We ran DFT (r2SCAN) on Y$_{3}$TaO$_{7}$ (Cmcm, #63) (remark: doubtful: it includes the strain energy of another functional's geometry) and found that its energy of formation is -3.76 eV/atom.

When Mg$_{2}$Cd$_{2}$CaZnO$_{6}$ (Cm, #8) is calculated with r²SCAN+D3(BJ)-ATM, the energy of formation is -2.11 eV/atom.

When Ga4AlNAs4 (I-4m2) is calculated with PBE+D3, the energy of formation is -0.29 eV/atom.

When Ge6SeTe5 (Cm) is calculated with DFT (r2SCAN), the energy of formation is -0.05 eV/atom.